Computed values

SiF$_{4}$* → SiF$_{3}$* + F* on Ru/Si-terminated CsCl-type RuSi(110) with 14.4 Si/nm² preadsorbed, 0.97 nm² surface supercell / harmonic transition-state theory on RPBE//rev-vdW-DF2 (remark: the surface itself rearranges) / log10 k$_{b}$ (s⁻¹ per site, unit coverages) at 300 °C: -1.7
the reaction HCOOH* + F* → HCOO* + HF* on Rh(111) precovered with 9.9 F per nm², 1.01 nm² cell / harmonic transition-state theory on RPBE//rev-vdW-DF2 (remark: an adsorbed state may be short-lived; only an estimate, as no saddle converged) / log10 k$_{b}$ (s⁻¹ per site, unit coverages) at 300 °C: 2.8
the reaction Al(CH3)2Cl* + RuF5* → Al(CH3)2ClF* + RuF4* on Al/Ru-terminated RuAl(110) / harmonic transition-state theory on RPBE//rev-vdW-DF2 (remark: an adsorbate has partly split; the path may rise further; only an estimate, as no saddle converged; further bonds break past the saddle) / log10 k$_{b}$ (s⁻¹ per site, unit coverages) at 300 °C: 2.4
the reaction HCl* + O* → OH* + Cl* on Al-terminated θ-CuAl2(001) precovered with 13.7 O per nm², 1.46 nm² cell / harmonic transition-state theory on optB88-vdW//rev-vdW-DF2 (remark: the same calculation in rev-vdW-DF2 missed its lab check on clean surfaces' barriers; the surface itself rearranges; the layer rearranges into a lower form than its reference; the layer has a lower arrangement that the search missed; the saddle has no imaginary mode on a rigid slab; the layer rearranges into a higher form than its reference, and a lower one may exist; may include a further rebuilding of the surface; may be too fast, as any rise to the separated fragments isn't counted) / log10 k$_{b}$ (s⁻¹ per site, unit coverages) at 300 °C: -8.6
the reaction Mo(cyclo[C(CH2CH2)CHCHCHCH])* → Mo* + cyclo[C(CH2CH2)CHCHCHCH]* on Mo(110) / harmonic transition-state theory on RPBE//rev-vdW-DF2 (remark: the barrier may be far too high, as the path may not begin at the reactant's lowest pose) / log10 k$_{b}$ (s⁻¹ per site, unit coverages) at 300 °C: 6.0
the reaction N2H4* → 2 NH2* on Ir(211) precovered with 9.1 NH per nm², 1.09 nm² cell / harmonic transition-state theory on optB88-vdW//rev-vdW-DF2 (remark: the same calculation in rev-vdW-DF2 missed its lab check on clean surfaces' barriers; the layer rearranges into a higher form than its reference, and a lower one may exist; the barrier may be too high, as the path starts above the reactants' lowest state; the saddle has no imaginary mode on a rigid slab; the barrier may be too low, as DFT didn't follow the whole path) / log10 k$_{b}$ (s⁻¹ per site, unit coverages) at 300 °C: -2.9
the reaction Ru(PhEt)(chd)* + O* → Ru(PhEt)* + cyclo[CH(O)CH2CH2CHCHCH]* on Ru(10-11), PhEt: ethylbenzene, chd: 1,3-cyclohexadiene / harmonic transition-state theory on rev-vdW-DF2 (remark: this method missed its lab check on barriers; a lower path, on which other bonds change too, may exist; the path's real top is probably higher; only an estimate, as no saddle converged) / log10 k$_{b}$ (s⁻¹ per site, unit coverages) at 300 °C: -42.9
the reaction Ti(N(CH3)2)2Cl2* → Ti(N(CH3)2)2Cl* + Cl* on Si-terminated C49-TiSi2(021) (axes a < c < b) / harmonic transition-state theory on RPBE//rev-vdW-DF2 (remark: no saddle, as the path falls straight to the products) / log10 k$_{b}$ (s⁻¹ per site, unit coverages) at 300 °C: 7.0 / log10 of the reactive sticking coefficient at 300 °C: -14.7
SiHCl$_{3}$* dissociation to SiHCl$_{2}$* and Cl* on the Co/Si-terminated CoSi(100) surface at a preadsorbed PF$_{3}$ coverage of 4.3 nm⁻², 1.17 nm² surface supercell / harmonic transition-state theory on r2SCAN+rVV10//rev-vdW-DF2 (remark: the same calculation in rev-vdW-DF2 missed its lab check on clean surfaces' barriers; the saddle has no imaginary mode on a rigid slab; an earlier saddle may be higher; the slab's lower magnetic state isn't used) / log10 k$_{b}$ (s⁻¹ per site, unit coverages) at 300 °C: -4.0 / log10 of the reactive sticking probability at 300 °C, assuming no blocking by the layer: -9.9
the reaction SiH2Cl2* → SiHCl2* + H* on Ni/Si-terminated NiSi(111) precovered with 6.9 Cl per nm², 1.16 nm² cell / harmonic transition-state theory on RPBE//rev-vdW-DF2 (remark: the layer rearranges into a higher form than its reference, and a lower one may exist) / log10 k$_{b}$ (s⁻¹ per site, unit coverages) at 300 °C: 9.5
surface reaction Si$_{2}$H$_{6}$(ads) → 2 SiH$_{3}$(ads) on Si-terminated tetragonal WSi$_{2}$(112) with 18.5 W per nm² coadsorbed, 1.24 nm² surface supercell / harmonic transition-state theory on rev-vdW-DF2 (remark: this method missed its lab check on clean surfaces' barriers; an adsorbed state may be short-lived; the layer is metastable; only an estimate, as no saddle converged; may be too fast, as any rise to the separated fragments isn't counted; a reactant or product has no intact minimum) / log10 k$_{b}$ (s⁻¹ per site, unit coverages) at 300 °C: -2.0